1. ordered Sn0.5Si0.5O2 (Cmmm), -1% biaxial strain in the (001) plane: DFT (PBEsol) unit cell dimension a 6.212 Å, unit-cell parameter b 6.371 Å, length of lattice vector c 2.977 Å, calculated density 5.942 g/cm3, mean NN distance 1.831 Å, minimum distance from Si to its nearest neighbors 1.743 Å